Computed values

ordered PdSe0.75S1.25 in P3m1; r2SCAN+rVV10 (remark: doubtful: it includes the strain energy of another functional's geometry); alloy formation enthalpy from the P-3m1 parent compounds PdSe2 and PdS2 4.785 meV per atom